DFT results

| formula | space group | system | functional | calculated band gap [eV] | experiment |
|---|---|---|---|---|---|
| monoclinic ZrHfCl8 | P2, monoclinic | - | PBE+D3(BJ) | 3.61 | - |
| monoclinic Ti2ZrHf2S10 | C2, monoclinic | - | PBE+D3(BJ) | 0.26 | - |
| α-Tb | - | - | DFT-LDA | 0.00 | band gap = 0 eV (a metal, no gap) |
| monoclinic Pt3MoSSe4Te3 | Pm, monoclinic | - | rev-vdW-DF2 | 0.00 | - |
| wurtzite HgTe | P63mc | (10-10) surface, 4.0 Å film | DFT (PBE) | 0.98 | bulk HgTe (zincblende, F-43m): band gap = 0.0 eV (298 K, zero-gap, direct) |
| CaZn2P2 | P-3m1 | (11-20) surface, 4.0 Å film | DFT (r2SCAN) | 1.99 | - |
| InS | Fm-3m | - | SCAN | 0.00 | InS (orthorhombic, Pnnm): band gap = 2.07 eV (4.2 K) |
| (10-10)-oriented wurtzite AlP surface | - | 16.7 Å thin film | BLYP | 1.96 | bulk AlP (F-43m): band gap = 2.45 eV (300 K, indirect) |
| orthorhombic GeAsSe | Pnna, orthorhombic | - | r2SCAN+rVV10 | 1.52 | - |
| tetragonal ZrHf3O8 | I-42m, tetragonal | - | hybrid DFT (HSE06) | 6.13 | - |
| orthorhombic AlBN2 | Pmc21, orthorhombic | - | GLLB-SC | 6.83 | - |
| (111)-oriented cubic Ni3Si surface | Pm-3m, cubic | 8.0 Å thin film | DFT (PBEsol) | 0.00 | bulk Ni3Si (Pm-3m): band gap = 0 eV (metallic, no gap) |
| (10-10)-oriented wurtzite AlN surface | P63mc, hexagonal | 10.8 Å thin film | PBEsol+D3(BJ) | 2.75 | bulk AlN (2H, P63mc): band gap = 6.2 eV (direct) |
| rhombohedral Ta2LiNaO6 | R3, rhombohedral | - | hybrid DFT (HSE06) | 4.75 | - |
| carobbiite (KF) | - | (110) slab, 9.4 Å thin film | HSE06@PBE | 6.64 | bulk KF (rock salt, Fm-3m): band gap = 10.8 eV (mostly low-temperature values) |
| cubic Sn3Y | Pm-3m, cubic | - | DFT-LDA | 0.00 | - |